* Rb3ScNb2O8 in P-3m1: r2SCAN shifted to the HSE06 gap refractive index at long wavelengths 1.81, electronic permittivity 3.28, refractive index at 589 nm 1.84, birefringence at long wavelengths 0.050, birefringence at 589 nm 0.053, Abbe number 39
* CeIr4B4 in P42/n: DFT-r2SCAN volume 13.0 Å³ per atom
* CsSrHgI5 in C2/c: r2SCAN+rVV10 electrons per atom (filled shells, Cs 5p) 6.0, band centre from the valence band top (filled shells, Cs 5p) -7.14 eV, electrons per atom (filled shells, Hg 5d) 10, band centre from the valence band top (filled shells, Hg 5d) -5.86 eV, electrons per atom (filled shells, I 5p) 5.6, band centre from the valence band top (filled shells, I 5p) -1.02 eV
* Y2Cu3Zn in Fmmm: DFT-r2SCAN colour CIELAB (L*) 89, colour CIELAB (a*) -4, colour CIELAB (b*) 25, colour CIELAB (C*) 26
* monoclinic NbP3O9 in Cc, no. 9: DFT-r2SCAN magnetisation 0.13 T
* monoclinic rubidium potassium tungsten sulfide RbKWS4 in P21/m, no. 11: r2SCAN+rVV10 mean Bader charge (Rb) 0.85 e, mean Bader charge (K) 0.83 e, mean Bader charge (W) 1.81 e, mean Bader charge (S) -0.87 e
* trigonal lanthanum aluminum neptunium oxide LaAlNpO6 in P-31c, no. 163: r2SCAN+U quadrupole coupling size (Al) 0.394 MHz, highest NQR line (Al) 0.118 MHz, field gradient Vzz (O) -2.45 ×10²¹ V/m², field gradient's asymmetry (O) 0.70, quadrupole coupling size (O) 1.52 MHz, highest NQR line (O) 0.421 MHz
* C18H15NO4 in P-1: r2SCAN+rVV10 nearest neighbours (H–N) 1.02 Å, nearest neighbours (C–H) 1.08 Å, nearest neighbours (C–O) 1.22 Å, nearest neighbours (C–C) 1.35 Å
* tetragonal intermetallic ScNb2Ru3 in P4/mmm, no. 123: DFT-r2SCAN interband ε2 (0.5 eV) 56, interband ε2 (0.75 eV) 49, interband ε2 (1 eV) 37, interband ε2 (1.25 eV) 30, interband ε2 (1.5 eV) 27, interband ε2 (2 eV) 29
* tetragonal scandium cobalt iridium silicide ScCoIrSi2 in I-4m2, no. 119: DFT-r2SCAN mean Bader basin volume (Sc) 11.0 Å³, mean Bader basin volume (Co) 13.0 Å³, mean Bader basin volume (Ir) 23.3 Å³, mean Bader basin volume (Si) 12.8 Å³
* tetragonal titanium platinum aluminum antimonide Ti2Pt2AlSb in I-42d, no. 122: DFT-r2SCAN electron effective mass 0.76 electron masses
* MnB12H12 in C2/m: r2SCAN+rVV10 electron mass (along b) 3.3 m_e, electron mass (at 2° from a) 5.1 m_e, electron mass (at 2° from the normal to the ab plane) 14 m_e
* Y2Pd2Ag in P4/mbm: DFT-r2SCAN bulk modulus 91 GPa
* tetragonal intermetallic NiRh4Ir4 in I4/mmm, no. 139: DFT-r2SCAN log moment slope with log volume 16.7, hydrostatic bulk modulus 309 GPa
* triclinic C12H13N5O2S in P-1, no. 2: r2SCAN+rVV10 hole mass (at 15° from a) 10 m_e, hole mass (at 14° from the normal to the ab plane) 41 m_e
* rhombohedral rubidium sodium indium iodide RbNaIn2I6 in R3, no. 146: r2SCAN+rVV10 field gradient Vzz (Rb) 2.47 ×10²¹ V/m², field gradient's asymmetry (Rb) 0.00, quadrupole coupling size (Rb) 7.98 MHz, highest NQR line (Rb) 3.99 MHz, field gradient Vzz (Na) 0.145 ×10²¹ V/m², field gradient's asymmetry (Na) 0.00